LDA predicts that the (0 1 0) facet of FeB-type titanium monosilicide (3.6 Å thick film) has a density of states at the Fermi energy of 0.706 states/eV per atom.
WC gives gallium phosphate [I-4] (remark: doubtful: it includes the strain energy of another functional's geometry) a formation energy from the elements of -2.02 eV atom⁻¹. When GaPO4 (trigonal, P3121) is measured, the formation enthalpy is -1413 kJ/mol.
PBE+D3(BJ) predicts that BiSb3Se3Te3 [Cm] has a length of lattice vector a of 19.67 Å, a b-axis lattice constant of 4.179 Å, a lattice constant c of 7.234 Å, a density ρ of 6.720 g cm⁻³, an average nearest-neighbour interatomic distance of 2.885 Å and a ∠(a, c) of the conventional cell of 97.11 deg.
PET-OMat-S (machine-learned potential) predicts that Sc3In2N5 [I4/mmm] has a V/N of 12.2 Å³/atom.
r²SCAN+rVV10 gives the (0 1 0) facet of TaVO5 [P21/m] (9.3 Å thick film) an E_vac − E_VBM of 6.65 eV.
PBEsol predicts that a film, in (11-20) orientation, of ThHg2 (film thickness ~7 Å) has a length of lattice vector a of 7.401 Å, a b-axis lattice constant of 8.363 Å, an average nearest-neighbour interatomic distance of 3.028 Å and an out-of-plane distance between the outermost atoms of 5.313 Å.
r²SCAN gives the (0 0 1) facet of B20 manganese monosilicide (4.5 Å thick film) a near-Fermi-level density of states (DOS, window half-width ≈ 0.2 eV) of 0.436 states/eV per atom, a spin polarization ratio near the Fermi energy of -17.38 % and a maximum spin magnetic moment on a single atom of 3.029 μ_B.
r²SCAN predicts that Ta2Sn2S6TeSe [P3m1] (remark: doubtful: it includes the strain energy of another functional's geometry) has a formation energy from the elements of -0.67 eV atom⁻¹.
CHGNet 0.3.0 (machine-learned potential) predicts that cobalt aluminide [R-3m] has a V/N of 13.1 Å³/atom.
PET-MAD-S 1.6 (machine-learned potential) gives In substituting for Al (next to 8 Al and 4 Cu) in Al2Cu [P2/m] (1 in 24) a substitutional energy of 0.96 eV.
LDA gives Mo substituting for Hf in HfTa2C3 [I4/mmm] (1 in 5) a near-Fermi-level density of states (DOS, window half-width ≈ 0.4 eV) of 0.311 states/eV per atom.
HSE06 predicts that LiY3S3Te2 [P-62m] has a calculated band gap Eg of 2.39 eV.